Simulation summary

compound	system	method	remark	vibrational frequency in the harmonic approximation [cm-1]	ν_anh (Morse estimate) [cm-1]	harmonic frequency with H replaced by D [cm-1]
(101)-oriented alpha-cristobalite SiO2 with 4.9 Q3 Si-OH surface sites per nm²	band of the Si-H stretch of SiH bonded to two N and O (one mode per cell) at the reacting site after the step Hf-O-H* + SiH(NMe2)3 → Hf-O-SiH(NMe2)2* + HNMe2 (earlier: HfCl4 binds at O-H and loses Cl as HCl, then H2O replaces the grafted group's Cl with OH, releasing HCl (three times)), 1.6 nm² cell	r²SCAN+rVV10	such values missed their lab check in r2SCAN+rVV10; the product may have lower forms	2223	2146	1600